* α-tellurium dioxide in P41212, interstitial sodium (Na_{i}): hybrid DFT (HSE06) shortest Na–O bond length, q = +1 2.13 Å